First-principles data

When K<sub>3</sub>PdH<sub>3</sub> (P4/mbm) is calculated with DD-r²SCANH with spin-orbit coupling, the calculated band gap is 3.5 eV.